Calculated properties

Task: estimate the Boltzmann equation in r²SCAN result for zircon-type ScAsO4 (I41/amd) (temperature: 300).
Answer: average κ_L at 300 K (BTE, r2SCAN) 10.19 W/(m·K), lattice contribution to the thermal conductivity along the least conducting axis at 300 K, calculated by solving the BTE with the r²SCAN functional 9.41 W/(m·K), highest-to-lowest directional ratio of lattice thermal conductivity κ_l at 300 K obtained by solving the BTE with r2SCAN force constants 1.25, average phonon broadening relative to mode frequency at 300 K from the BTE with the r2SCAN functional 1.60 % and fraction of the phonon thermal conductivity carried by interband tunneling at 300 K (r2SCAN BTE) 5.00 %

Task: estimate the Boltzmann equation in r²SCAN result for the magnesium zinc oxide MgZnO2 (Pmc21, orthorhombic) (temperature: 300).
Answer: average κ_L at 300 K (BTE, r2SCAN) 33.16 W/(m·K), lattice thermal conductivity along the least conductive direction at 300 K (r2SCAN) 28.2 W/(m·K), highest-to-lowest directional ratio of lattice thermal conductivity κ_l at 300 K obtained by solving the BTE with r2SCAN force constants 1.38, average phonon broadening relative to mode frequency at 300 K from the BTE with the r2SCAN functional 0.83 % and fraction of the phonon thermal conductivity carried by interband tunneling at 300 K (r2SCAN BTE) 0.50 %

Q: What does Boltzmann equation in r²SCAN give for Li3Nd2BiTe2O12 (I41/acd, tetragonal) (temperature: 300)?
A: The average κ_L at 300 K (BTE, r2SCAN) is 2.55 W/(m·K), the lattice contribution to the thermal conductivity along the least conducting axis at 300 K, calculated by solving the BTE with the r²SCAN functional is 2.52 W/(m·K), the highest-to-lowest directional ratio of lattice thermal conductivity κ_l at 300 K obtained by solving the BTE with r2SCAN force constants is 1.04, the mean phonon Γ/ω (r2SCAN, 300 K) is 2.7 % and the relative coherence contribution to the lattice thermal conductivity at 300 K (r2SCAN) is 25 %.

Q: What does Boltzmann equation in r²SCAN give for PtVB5As2P4O26 (P2, monoclinic) (temperature: 300)?
A: The average κ_L at 300 K (BTE, r2SCAN) is 10.96 W/(m·K), the lattice thermal conductivity along the least conductive direction at 300 K (r2SCAN) is 3.89 W/(m·K), the ratio of the largest to the smallest principal lattice thermal conductivity at 300 K calculated with r2SCAN is 3.8, the mean phonon Γ/ω (r2SCAN, 300 K) is 0.8 % and the fraction of the phonon thermal conductivity carried by interband tunneling at 300 K (r2SCAN BTE) is 4.84 %.

Q: What does Boltzmann equation in r²SCAN give for Be2Si9S20 (P-42m, tetragonal) (temperature: 300)?
A: The average κ_L at 300 K (BTE, r2SCAN) is 3.94 W/(m·K), the lattice thermal conductivity along the least conductive direction at 300 K (r2SCAN) is 2.19 W/(m·K), the ratio of the largest to the smallest principal lattice thermal conductivity at 300 K calculated with r2SCAN is 3.4, the mean phonon Γ/ω (r2SCAN, 300 K) is 1.4 % and the fraction of the phonon thermal conductivity carried by interband tunneling at 300 K (r2SCAN BTE) is 10.00 %.

When ZnS (F-43m) is measured, the thermal conductivity is 27 W/(m K) (m-ZnS grade).
Q: What does Boltzmann equation in r²SCAN give for 4H-ZnS (temperature: 300)?
A: The average κ_L at 300 K (BTE, r2SCAN) is 31.03 W/(m·K), the lattice thermal conductivity along the least conductive direction at 300 K (r2SCAN) is 30.1 W/(m·K), the highest-to-lowest directional ratio of lattice thermal conductivity κ_l at 300 K obtained by solving the BTE with r2SCAN force constants is 1.05, the average phonon broadening relative to mode frequency at 300 K from the BTE with the r2SCAN functional is 1.83 % and the fraction of the phonon thermal conductivity carried by interband tunneling at 300 K (r2SCAN BTE) is 0.51 %.

Q: What does Boltzmann equation in r²SCAN+rVV10 give for the copper mercury gallium telluride CuHg3GaTe5 (C2221, orthorhombic) (temperature: 300) (remark: without scattering by electrons)?
A: The average κ_L at 300 K (BTE, r2SCAN) is 0.65 W/(m·K), the lattice contribution to the thermal conductivity along the least conducting axis at 300 K, calculated by solving the BTE with the r²SCAN functional is 0.39 W/(m·K) and the highest-to-lowest directional ratio of lattice thermal conductivity κ_l at 300 K obtained by solving the BTE with r2SCAN force constants is 2.12.

Task: estimate the Boltzmann equation in r²SCAN+rVV10 result for the platinum iodide PtI2 (Pnnm, orthorhombic) (temperature: 300) (remark: relaxed again to an a axis 6% shorter than its try's).
Answer: average κ_L at 300 K (BTE, r2SCAN) 2.11 W/(m·K), lattice contribution to the thermal conductivity along the least conducting axis at 300 K, calculated by solving the BTE with the r²SCAN functional 0.36 W/(m·K), highest-to-lowest directional ratio of lattice thermal conductivity κ_l at 300 K obtained by solving the BTE with r2SCAN force constants 15.74, average phonon broadening relative to mode frequency at 300 K from the BTE with the r2SCAN functional 3.48 % and fraction of the phonon thermal conductivity carried by interband tunneling at 300 K (r2SCAN BTE) 2.62 %